First-principles data

r2SCAN+rVV10 predicts that C14H12CoN2O10 (space group P-1, triclinic) has an a-axis length of 4.927 angstrom, a lattice parameter b of 6.502 angstrom, a unit-cell edge length c of 12.10 angstrom, a ρ_calc of 2.003 g/cc, a ⟨d_NN⟩ of 1.170 angstrom and a shortest bond length from Co to its first coordination sphere of 2.068 angstrom.
MACE-MPA-0 (machine-learned potential) gives IrNiZn6 (space group Pmm2) a K_0 of 119 GPa.
DFT-PBEsol gives zircon-type ScVO4 (space group I41/amd) a median optical transition energy of 6.330 eV.
DFT-PBEsol gives As1 P3 S8 Se8 Tl4 (space group C2, monoclinic) (at the lattice parameters of In4AsP3S8Se8) an orientationally averaged effective hole mass (harmonic average) of 0.518 m₀.
DFT-HSE06 gives Mo1 Se1 Te3 Zr1 (space group P3m1, trigonal) (remark: doubtful: it includes the strain energy of another functional's geometry) a heat of formation of -0.7 eV per atom.
PET-OMat-S (machine-learned potential) predicts that Au1 Cu2 Ga1 S4 (space group I-42m, tetragonal) ((001) in-plane biaxial strain of +2%, no out-of-plane cell relaxation) has an E_strained − E_unstrained of 7.626 meV per atom and an average in-plane stress (tensile positive) of 2.987 GPa.
DFT-r2SCAN predicts that Pt1 V1 (space group Pm-3m, cubic) has a theoretical energy band gap of 0.0 eV.
DFT-PBEsol predicts that Al1 Bi5 Hg2 (space group Cm, monoclinic) has a ρ_calc of 11.01 g/cc, a ⟨d_NN⟩ of 2.955 angstrom, a lattice parameter b of 9.252 angstrom and a ⟨d_NN⟩ (Al site, 8-fold coordination) of 3.156 angstrom.
DFT-HSE06 gives C3 Ge5 Si7 Zr1 (space group R3m, rhombohedral) (remark: doubtful: it includes the strain energy of another functional's geometry) a heat of formation of 0.3 eV per atom.
MACE-MPA-0 (machine-learned potential) gives Hf1 Mg3 Ni6 Ti2 (space group Cmmm, orthorhombic) a lowest Γ-point phonon frequency excluding acoustic modes (imaginary reported as negative) of 77.40 cm⁻¹.
DFT-HSE06 gives Cr1 Nb1 O3 (space group R-3c, rhombohedral) a theoretical energy band gap of 0.0 eV.
SevenNet-0 (machine-learned potential) gives Be1 Cu3 O4 (space group P-43m, cubic) (remark: doubtful: the cell is unstable against strain in DFT) a polycrystalline longitudinal sound velocity of 5.845 km/s, a polycrystalline shear wave velocity of 2.367 km/s and a Debye temperature from elastic constants of 366.9 K.